Simulation summary

IrTe2S6 in C2/m
functional: r²SCAN+rVV10
remark: metallic, and in good metals electrons carry most of the heat
ratio of bulk to shear moduli (K/G): 2.29
longitudinal sound velocity: 3.22 km/s
transverse elastic wave velocity v_t: 1.69 km/s
average sound velocity: 1.89 km/s
θ_D: 199 K
κ_min: 0.46 W m⁻¹ K⁻¹

MgIr2In4 in R-3m
functional: DFT (r2SCAN)
reflectivity at 450 nm: 57 %
reflectivity at 550 nm: 57 %
reflectivity at 633 nm: 62 %
reflectivity at 650 nm: 63 %